First-principles data

[DFT-PBEsol] PbIr2S6 (P-31m): formation energy per atom = -0.27 eV atom⁻¹
[DFT-HSE06] orthorhombic KAlO₂, -1.6% isotropic strain within the (001) plane: CBM effective mass = 0.43 mₑ
[DFT-r2SCAN] Nb₃PtO₈ (niobium platinum oxide) (Cm): D(E) averaged from about 0.4 eV below to about 0.4 eV above EF = 0.346 states/eV per atom
[DFT-PBEsol] CaRuO₄ (calcium ruthenium oxide) (I4₁/amd), -3% isotropic strain within the (001) plane: magnetic moment per atom = 0.00 μB per atom